First-principles data

According to DFT-r2SCAN, an O atom (bonded to 3 In and 1 Ga; to 3 In and 1 Zn without the defect; 2.49 Å from the defect) at an O vacancy holding one H (charge +1; as H on metal; the missing O was bonded to 1 In, 1 Ga and 1 Zn; nearest metals In at 1.7 Å, Zn at 2.1 Å, Ga at 2.4 Å, In at 3.2 Å and In at 3.4 Å) in amorphous In-Ga-Zn oxide (In:Ga:Zn = 2:3:1) (remark: such values missed their lab check; a learned potential made the glass; includes a lasting rearrangement of the glass) has a ¹⁷O quadrupole coupling C_Q (eQV_zz/h) of -2.88 MHz and a quadrupolar asymmetry parameter ηQ of 0.50.